Computed values

Within r2SCAN meta-GGA, GdPdTl (P-62m, no. 189) is found to have an average DOS within approximately ±0.2 eV of the Fermi level of 0.585 states/eV per atom, a spin polarisation near the Fermi level of -11.97 % and a largest atomic spin magnetic moment of 7.203 Bohr magnetons.
the Nb3W4(10-11) surface (R-3m, no. 166) (7.7 Å thick film) was studied in DFT (PBEsol), where its average DOS within approximately ±0.2 eV of the Fermi level equals 0.877 states/eV per atom.
Within rev-vdW-DF2, the ZrPdAg(11-20) surface (P63/mmc, no. 194) (9.4 Å thick film) is found to have an average DOS within approximately ±0.2 eV of the Fermi level of 0.901 states/eV per atom.
the NiAl5(110) surface (P4/mmm, no. 123) (7.9 Å thick film) was studied in HSE06 hybrid DFT (remark: doubtful), where its average DOS within approximately ±0.2 eV of the Fermi level equals 0.361 states/eV per atom.